Simulation summary

delta′-NNb [P63/mmc], C incorporated on the N sublattice, 1 out of 18 / SevenNet-0 (machine-learned potential) / substitution energy: 0.9 eV
Nb5C2N3 [Cm], Hf substituting for Nb (site 3 of 5), 1 in 15 / r²SCAN / substitution energy: 0.2 eV
hexagonal CdS, Mg incorporated on the Cd sublattice, 1 out of 18 / GGA-PBEsol / substitution energy: -1.6 eV
La4BiSb [I4mm], As substituting for Sb, 1 in 5 / GGA-PBE / substitution energy: -0.1 eV
MoAl5 [P6322], Ga substituting for Al (site 2 of 3), 1 in 30 / SCAN (remark: doubtful: it includes the strain energy of another functional's geometry) / substitution energy: 0.4 eV
Ge3Si [P3m1], Sn substituting for Ge (site 5 of 9), 1 in 27 / RPBE (remark: doubtful: it includes the strain energy of another functional's geometry) / substitution energy: 0.3 eV
C [Fd-3m], substitutional B dopant, 1 out of 32 / r²SCAN / substitution energy: 1.1 eV
C2SiTi [P63mc], As incorporated on the C sublattice (next to 1 Si and 3 Ti), 1 out of 16 / MACE-MPA-0 (machine-learned potential) / substitution energy: 1.5 eV
SeTeW [P63mc], Sb incorporated on the Se sublattice, 1 out of 8 / PBE+D3(BJ) / substitution energy: 1.9 eV
O4SiTi [Cmmm], Ag incorporated on the Si sublattice, 1 out of 4 / GGA-PBE (remark: doubtful: it includes the strain energy of another functional's geometry) / substitution energy: 8.8 eV
CoNi2Si6 [P-3m1], Zn incorporated on the Ni sublattice, 1 out of 8 / GGA-PBEsol / substitution energy: 3.2 eV
SSe5Sn2Zr [P3m1], Al incorporated on the Sn sublattice (site 2 of 2), 1 out of 8 / LDA (remark: doubtful: it includes the strain energy of another functional's geometry) / substitution energy: -0.7 eV
buetschliite (C2CaK2O6), Ba incorporated on the K sublattice, 1 out of 8 / TPSS (remark: doubtful: it includes the strain energy of another functional's geometry) / substitution energy: 1.0 eV
YN [P63/mmc], C substituting for N, 1 in 24 / GGA-PBEsol / substitution energy: 4.3 eV
CdGeO6SiZn [R3], Al incorporated on the Cd sublattice, 1 out of 4 / r²SCAN / substitution energy: -1.3 eV
GeBi2Sb2Te7 [P3m1], As substituting for Te (site 2 of 7), 1 in 21 / MACE-MPA-0 (machine-learned potential) (remark: doubtful: it includes the strain energy of another functional's geometry) / substitution energy: 0.6 eV